First-principles data

[r2SCAN+rVV10] a single Pd adatom on monolayer MoSe2: d_min(adatom–Se) at the lowest-energy adsorption site = 2.42 Å, height h at the preferred adsorption site, above the top atom of the clean surface = 1.34 Å, Bader charge in the most favourable adsorption site = 0.07 e, unsigned Hirshfeld spin moment of the adatom in its ground-state adsorption site = 0.00 Bohr magnetons
[r2SCAN+rVV10] single Ru atom adsorbed on monolayer 1T-HfSe2: d_min(adatom–Se) at the lowest-energy adsorption site = 2.43 Å, height h at the preferred adsorption site, above the top atom of the clean surface = 0.58 Å, Bader charge in the most favourable adsorption site = 0.00 e, unsigned Hirshfeld spin moment of the adatom in its ground-state adsorption site = 1.57 Bohr magnetons
[r2SCAN+rVV10] single Ag adatom on monolayer WSe2 under 1.5% of biaxial tension: d_TS(ad–Se), shortest, lowest-barrier hop = 2.79 Å, adatom height at the transition state of the easiest hop, relative to the clean surface's outermost atom = 2.22 Å, Bader charge at the transition state of the lowest-barrier hop = 0.11 e, size of the adatom's Hirshfeld spin moment at the activated state of the easiest hop = 0.59 Bohr magnetons